the intermediate in the aqueous oxidation of the Si-Si bond of Si(OH)3-Si(SiH3)3 (a cluster model of silicon) by HO2⁻, 3 further explicit waters, etchant at 1 mol/L, multistep oxidation; at this point: adduct by B3LYP-D4/C-PCM → Si–Si distance to the leaving group 2.393 Å
SiBr₂ adsorbed on the ScSi (010) face terminated by scandium and silicon (c axis shortest, b axis longest) by detailed balance with unit sticking on RPBE//rev-vdW-DF2 (remark: the same calculation in rev-vdW-DF2 missed its lab check on binding energies) → common logarithm of the desorption rate coefficient k_des in s⁻¹ at 200 °C -9.8, common logarithm of the desorption rate coefficient k_des in s⁻¹ at 300 °C -5.3, common logarithm of the desorption rate coefficient k_des in s⁻¹ at 400 °C -2.1
F-terminated m-HfO₂(1̄11) (18.3 F nm⁻²), reaction Hf* + 4 F* + 4 Sn(acac)2(g) → Hf vacancy + Hf(acac)4(g) + 4 SnF(acac)(g) at a top Hf atom (originally bonded to 6 F; already out on the surface, 6.3 Å from its lattice site), restructured surface, 1.31 nm² supercell by ωB97M-V//r2SCAN+rVV10 (remark: r2SCAN+rVV10 missed its lab check on which materials etch; the surface has many rebuilt forms, and lower ones may exist; the surface is metastable, as it has a lower form) → total reaction energy per atom removed 1.56 eV
rutile titanium dioxide, V_O center, net magnetization 0 μB (q = +2), 1 μB (q = +1) by hybrid DFT (HSE06) (remark: depends on the cell's size; the host also self-traps holes; such energies were too low in their lab check) → vertical transition energy for radiative hole capture, initial charge state +1 2.14 eV
amorphous 2:1:3 indium-gallium-zinc oxide, In atom (bonded to 5 O and 1 H; to 6 O without the defect; 2.23 Å from the defect) at an O vacancy holding one H (charge +1; as H on metal; the missing O was bonded to 1 In, 1 Ga and 2 Zn; nearest metals Zn at 1.8 Å, Zn at 1.9 Å, In at 2.2 Å, Ga at 2.3 Å and Zn at 3.4 Å) by LAK on r2SCAN geometries (remark: such values missed their lab check, which had only other elements; a learned potential made the glass) → C_Q (e²qQ/h) of ¹¹⁵In 334 MHz
theta-Al2O3 (space group C2/m), interstitial H next to interstitial H, charge -1, spin 1/2, about C1 symmetry, nucleus: H with 1 O at 1.50 Å, part of the defect and with the most spin by DD-PBE0 on HSE06 geometries (remark: this charge is never the stable one) → ¹H isotropic hyperfine coupling constant 863 MHz, T(¹H) (A∥ = A_iso + 2T) 9.56 MHz, net spin within the atom's Voronoi cell 0.523 electrons
a-InGaO (In:Ga = 1:2), O atom (bonded to 1 In and 2 Ga; to 2 In and 1 Ga without the defect; 1.54 Å from the defect) at an O vacancy (charge +2; the missing O was bonded to 3 Ga; nearest metals Ga at 2.1 Å, Ga at 2.4 Å, Ga at 2.5 Å, In at 3.2 Å and Ga at 3.3 Å) by HSE06 on r2SCAN geometries (remark: such values missed their lab check; a learned potential made the glass) → oxygen-17 quadrupolar coupling C_Q 5.29 MHz
a-InZnO (In:Zn = 1:2), O atom (bonded to 1 In and 4 Zn; 2.67 Å from the defect) at an O vacancy holding one H (charge +1; as H on metal; the missing O was bonded to 3 Zn; nearest metals Zn at 1.7 Å, Zn at 1.8 Å, Zn at 2.7 Å, Zn at 2.9 Å and Zn at 3.2 Å) by DFT (r2SCAN) (remark: such values missed their lab check; a learned potential made the glass) → oxygen-17 quadrupolar coupling C_Q -1.59 MHz, asymmetry parameter η of the electric field gradient tensor 0.06
aqueous deprotonation reaction [BaF(H₂O)₇]⁺ → [BaF(OH)(H₂O)₄] + H⁺ + 2 H₂O by r2SCAN-D4/SMD//B3LYP-D4 with 12 explicit outer waters (remark: the same calculation in ωB97M-V/SMD missed its lab check; the method's mean absolute error on like measurements is 2.6 log units) → −log Ka at 25 °C 15.0
bare, unpassivated (100) TiN, Al atom (bonded to H and 2 C, and to N of the surface) of intact adsorbed AlHMe2, surface coverage 0.86 nm⁻² by PBEsol ΔSCF on r2SCAN+rVV10 geometries (remark: its lab check passed, but had no case like this; its calibration, in a metal, may not carry over) → EB(Al 2p3/2) (EF = 0, calibrated to one experimental line) 73.43 eV
hydrolysis of the Y–O bond in the Y₂O₃ cluster model Y(OH)F(H₂O)-OY(OH)₂(H₂O) by H2O in aqueous solution, extra explicit H2O: 3, medium: pure water, reaction: hydrolysis by LC-ωPBE-D3(BJ)/SMD//B3LYP-D4 (remark: this method missed its lab check; includes the metal's uptake of water; the metal may hold too few waters; forms with a further bridge, which can be much lower, were left out) → Gibbs free energy of activation for Y–O bond cleavage at 25 °C relative to the separated reactants -34.5 kJ/mol, Gibbs free energy change from the separated reactants to the product complex at 25 °C -48.7 kJ/mol
additional I adatom on Ni/Si-terminated NiSi(111) already covered with 6.0 I per nm², surface cell area 1.16 nm² by rev-vdW-DF2 (remark: the surface itself rearranges; the layer rearranges into a higher form than its reference, and a lower one may exist) → adsorbate net charge from Bader charge analysis -0.28 e, adsorbate-induced work function change 0.01 eV, ω_max of the adsorbate (harmonic) 120 cm⁻¹
Gd-substituted Pbca HfO₂ (antipolar orthorhombic), Gd/(all cations) = 12.5%, compensating O vacancy site fraction = 3.12%, in-plane lattice fixed to the polar phase's (111) plane at -2% biaxial strain, most stable orientation of this phase, one Hf₂₈Gd₄O₆₂ special quasirandom structure by r2SCAN+rVV10 (remark: not checked against measurements) → shortest pseudocubic lattice parameter 5.048 Å, bpc (apc ≤ bpc ≤ cpc) 5.092 Å, longest edge of the pseudocubic cell 5.190 Å
beta-gallium oxide, Nᵢ center, charge state q = 0, spin S = 1/2, defect density 1×10²⁰ cm⁻³ by r2SCAN + T-matrix and Boltzmann transport (remark: this method missed its lab check; leaves out scattering by the defect's spin or reorientation; the longest shear waves are probably too slow) → mode-averaged phonon-defect scattering rate at ν = 1 THz 0.22 ns⁻¹
monoclinic ZrO2 (space group P21/c), Mg on Zr's site, net spin 1 μB at charge +1 and 0 μB at charge 0 by DFT (r2SCAN) (remark: the same atoms are lower as another defect; such barriers missed their lab check, and real ones can be far lower) → classical e⁻ capture barrier (CCD curve crossing, q_initial = +1) 1.39 eV
elementary step cyclo[CH(SiI₂)CHCHCHCH]_ads → Cp_ads + SiI₂_ads at the silicon/titanium-terminated Ti₅Si₃(0001) surface by RPBE//rev-vdW-DF2 (remark: the surface itself rearranges; the program warned about an electronic state) → energy barrier for the surface reaction from the adsorbed initial state 1.05 eV
gas-phase dissociative electron attachment e⁻ + Co(MeCp)(chd) → Co(MeCp)⁻ + chd, chd: 1,3-cyclohexadiene by ωB97M-V//ωB97X-D3(BJ) (remark: not checked against measurements) → thermochemical threshold at 0 K 1.70 eV
3C-silicon carbide (space group F4̄3m), (B_C + Hᵢ) complex, 3C polytype, charge +1, spin 1/2, about C2v symmetry, nucleus: Si with 4 C at 1.88 to 1.90 Å, 4.78 Å from the atom with the most spin, mean of 2 alike by hybrid DFT (HSE06) (remark: probably depends on the cell's size; the isotropic part lacks core polarization) → smallest-magnitude principal value of the ²⁹Si hyperfine tensor -0.13 MHz, middle principal silicon-29 HFC value by magnitude 7.01 MHz, silicon-29 hyperfine interaction along the principal axis of strongest coupling 7.40 MHz
CH₃CH₂I* → CH₂CH₂I* + H* on acac-precovered Mo(110) (2.3 acac/nm²), 1.75 nm² cell, acac: acetylacetonate by harmonic transition-state theory on r2SCAN+rVV10//rev-vdW-DF2 (remark: the same calculation in rev-vdW-DF2 missed its lab check on clean surfaces' barriers; the layer has a lower arrangement that the search missed; the path may rise further; only an estimate, as no saddle converged; may be too fast, as any rise to the separated fragments isn't counted; a reactant or product has no intact minimum; further bonds break past the saddle) → log10 of the forward rate constant in s⁻¹ at 200 °C 10.4, log10 of the forward rate constant in s⁻¹ at 300 °C 10.6, log10 of the forward rate constant in s⁻¹ at 400 °C 10.7
a-GaZnO (Ga:Zn = 1:5), Zn atom (bonded to 4 O; 2.80 Å from the defect) at an O vacancy (charge +2; the missing O was bonded to 1 Ga and 3 Zn; nearest metals Zn at 2.2 Å, Zn at 2.4 Å, Zn at 2.8 Å, Ga at 2.9 Å and Ga at 3.1 Å) by DFT (r2SCAN) (remark: such values missed their lab check; a learned potential made the glass; includes a lasting rearrangement of the glass) → ⁶⁷Zn quadrupolar coupling constant C_Q 12.7 MHz, asymmetry parameter η of the electric field gradient tensor 0.47
wurtzite gallium nitride (space group P6₃mc), (Si_Ga + Zn_Ga) complex, charge 0, C1 symmetry, local vibrational mode: the 6th highest of 8, in a phonon gap by DFT (r2SCAN) (remark: its lab check passed, but had no case like this) → harmonic vibrational frequency shift on substituting ³⁰Si for the defect's ²⁸Si -5.9 cm⁻¹
InSb(110) surface without adsorbates, reaction Si2H6(g) → SiH3* + SiH3* (dissociative adsorption; SiH3 goes to the In atom and SiH3 to the Sb atom) at two bonded surface atoms (bare In and bare Sb), 1.80 nm² surface cell by HSE06-D3(BJ)//r2SCAN+rVV10 (remark: r2SCAN+rVV10 missed its lab check on barriers) → Ea from the adsorbed state 1.64 eV, relative energy of the transition state (zero = separated reactants) 0.90 eV, ΔE‡_rev 1.86 eV, max(Ej − Ei) over all states i and later states j of the reaction path 1.64 eV
gaseous SbCl2(NEt2), name: dichloro(diethylamido)antimony by ωB97X-D3(BJ) → Hirshfeld atomic charge of Sb 0.47 e, Hirshfeld charge on each Cl atom -0.19 e, Hirshfeld charge on the NEt2 ligand -0.07 e
one He atom on free-standing pristine monolayer 1H-MoSe2 by HSE06-D3(BJ) on r2SCAN+rVV10 geometries (remark: r2SCAN+rVV10 missed its lab check on the few such cases measured) → physisorption energy (negative if bound) -0.026 eV, energy change from the free gas to the well inside the opening 4.14 eV